SrAgCuGe2 (F222, no. 22)
functional: MACE-MPA-0 (machine-learned potential)
V/N: 20.8 A^3/atom

BiAl2BO6 (C2, no. 5)
functional: LDA
V/N: 11.6 A^3/atom

Te4AsP3S2 (Cm, no. 8)
functional: LDA
V/N: 22.6 A^3/atom

LiLaNiSn (F-43m)
functional: PBEsol
V/N: 18.8 A^3/atom

Nb2SbO7F (Cmmm)
functional: SevenNet-0+D3(BJ) (machine-learned potential)
V/N: 12.4 A^3/atom

W6Mo3Cr3C2N10 (Cm)
functional: PET-OMat-S (machine-learned potential)
V/N: 9.7 A^3/atom

Hf3Ta3Ir10 (P2/m, no. 10)
functional: PBEsol
V/N: 15.7 A^3/atom

CrRh5 (Cmmm)
functional: SevenNet-l3i5 (machine-learned potential)
V/N: 13.9 A^3/atom